Within r²SCAN, Sr6AgAu5 (Cmmm) is found to have a mean Bader atomic volume of strontium of 19.8 Å^3, a mean Bader atomic volume of silver of 33.6 Å^3 and a mean Bader atomic volume of gold of 36.4 Å^3. Within r²SCAN, RhSbS (Pca21) is found to have a mean Bader atomic volume of rhodium of 16.9 Å^3, a mean Bader atomic volume of antimony of 20.1 Å^3 and a mean Bader atomic volume of sulfur of 18.9 Å^3. Within r²SCAN+rVV10, orthorhombic Cd₂Mg₂RbSb₃ (Pmmm) is found to have a mean Bader atomic volume of rubidium of 31.3 Å^3, a mean Bader atomic volume of magnesium of 7.7 Å^3, a mean Bader atomic volume of cadmium of 25.6 Å^3 and a mean Bader atomic volume of antimony of 49.1 Å^3. Within r²SCAN, orthorhombic ordered Hf₀.₂₅Zr₀.₇₅Ru (Pmmm) is found to have a mean Bader atomic volume of hafnium of 13.1 Å^3, a mean Bader atomic volume of zirconium of 12.9 Å^3 and a mean Bader atomic volume of ruthenium of 21.4 Å^3. trigonal Sr₆N₃H₂Br (P3̄m1) was studied in r²SCAN, where its mean Bader atomic volume of strontium equals 19.9 Å^3, its mean Bader atomic volume of nitrogen equals 22.2 Å^3, its mean Bader atomic volume of hydrogen equals 17.5 Å^3 and its mean Bader atomic volume of bromine equals 35.3 Å^3. Within r²SCAN+rVV10, Rb2KInCl4 (P2/m) is found to have a mean Bader atomic volume of rubidium of 28.4 Å^3, a mean Bader atomic volume of potassium of 21.7 Å^3, a mean Bader atomic volume of indium of 32.0 Å^3 and a mean Bader atomic volume of chlorine of 38.0 Å^3. Within r²SCAN, trigonal NaTl₃Se₂O₈ (P3̄m1) is found to have a mean Bader atomic volume of sodium of 8.7 Å^3, a mean Bader atomic volume of thallium of 27.8 Å^3, a mean Bader atomic volume of selenium of 8.1 Å^3 and a mean Bader atomic volume of oxygen of 16.3 Å^3. Within r²SCAN+rVV10, triclinic C₁₂H₁₀CuIN₆ (P1̄) is found to have a mean Bader atomic volume of copper of 15.1 Å^3, a mean Bader atomic volume of carbon of 9.7 Å^3, a mean Bader atomic volume of nitrogen of 13.3 Å^3, a mean Bader atomic volume of hydrogen of 5.5 Å^3 and a mean Bader atomic volume of iodine of 46.9 Å^3. Within r²SCAN+rVV10, triclinic C₂₀H₂₄N₂O₆ (P1̄) is found to have a mean Bader atomic volume of carbon of 9.3 Å^3, a mean Bader atomic volume of hydrogen of 6.3 Å^3, a mean Bader atomic volume of oxygen of 13.7 Å^3 and a mean Bader atomic volume of nitrogen of 14.1 Å^3. monoclinic PaSr₂Na₃Se₆ (C2/m) was studied in r²SCAN+rVV10, where its mean Bader atomic volume of sodium equals 9.9 Å^3, its mean Bader atomic volume of strontium equals 19.1 Å^3, its mean Bader atomic volume of protactinium equals 20.0 Å^3 and its mean Bader atomic volume of selenium equals 40.1 Å^3. triclinic C₁₁H₇Co₂N₃O₇ (P1̄) was studied in r²SCAN+rVV10, where its mean Bader atomic volume of cobalt equals 9.6 Å^3, its mean Bader atomic volume of carbon equals 8.6 Å^3, its mean Bader atomic volume of oxygen equals 14.8 Å^3, its mean Bader atomic volume of nitrogen equals 12.5 Å^3 and its mean Bader atomic volume of hydrogen equals 4.6 Å^3. tetragonal Nb₁₁Al₂K₄O₂₀F (I4/mmm) was studied in r²SCAN, where its mean Bader atomic volume of potassium equals 17.9 Å^3, its mean Bader atomic volume of aluminum equals 3.6 Å^3, its mean Bader atomic volume of niobium equals 11.8 Å^3, its mean Bader atomic volume of oxygen equals 13.4 Å^3 and its mean Bader atomic volume of fluorine equals 13.3 Å^3. Within r²SCAN, tetragonal Cu₂Zr (I4/mmm) is found to have a mean Bader atomic volume of zirconium of 14.7 Å^3 and a mean Bader atomic volume of copper of 15.5 Å^3. Within r²SCAN, monoclinic RhCo₄S₈ (C2/m) is found to have a mean Bader atomic volume of cobalt of 9.0 Å^3, a mean Bader atomic volume of rhodium of 13.9 Å^3 and a mean Bader atomic volume of sulfur of 18.8 Å^3. Within r²SCAN, hexagonal Ga₁₃Au₉Sr₄ (P6̄m2) is found to have a mean Bader atomic volume of strontium of 18.8 Å^3, a mean Bader atomic volume of gold of 26.1 Å^3 and a mean Bader atomic volume of gallium of 16.8 Å^3. tetragonal Al₄Au₈Ca (I4/mmm) was studied in r²SCAN, where its mean Bader atomic volume of calcium equals 12.8 Å^3, its mean Bader atomic volume of gold equals 23.8 Å^3 and its mean Bader atomic volume of aluminum equals 6.8 Å^3.